First-principles data

formula; space group; method; remark; net spin moment [μB per atom]
LiMg₂In; #225; PBE; -; 0.00
Tl₂Te₂Br; #71; r2SCAN+rVV10; -; 0.00
NaBaAgZn; #160; r²SCAN; -; 0.00
Ti2TcH2; I4/mmm; PBEsol; -; 0.00
KCuSn₄Te₅; #82; r²SCAN; -; 0.00
PdIBr; #14; rev-vdW-DF2; -; 0.00
K₂Hg₇; #164; r²SCAN; -; 0.00
SrCaGe; #62; r²SCAN; -; 0.00
Rb₂AgCeCl₆; #225; r2SCAN+rVV10; the magnetic order is undecided; 0.10
CuZnSb; #216; r²SCAN; -; 0.00
AgNbCl₆; #149; r2SCAN+rVV10; -; 0.00
SrPb₂Se₃; #164; r2SCAN+rVV10; -; 0.00
LiDyO₂; #14; r²SCAN; 4f moments left out; 0.00
LaOsPO; #129; r²SCAN; -; 0.00
CdSn₅Te₆; #160; r2SCAN+rVV10; -; 0.00
ScReSi; P-62m; PBE; -; 0.00
WReO₆; #225; r²SCAN; -; 0.00
TlAcTe₂; #166; r2SCAN+rVV10; -; 0.00
Na4BaTe2; R3m; r2SCAN+rVV10; -; 0.00
Li₂(NH₂)Br; #35; HSE06+D3; -; 0.00
Li₂CaGe₂; #139; r2SCAN+rVV10; -; 0.00
Na₂LuInO₄; #166; r2SCAN+rVV10; -; 0.00
ScAu₂Zn; #225; r²SCAN; -; 0.00
Ca₂Pt; #225; r²SCAN; -; 0.00